DFT results

1. O10 Tm3 U2 [C2/m]: r2SCAN+U energy of formation -3.8 eV per atom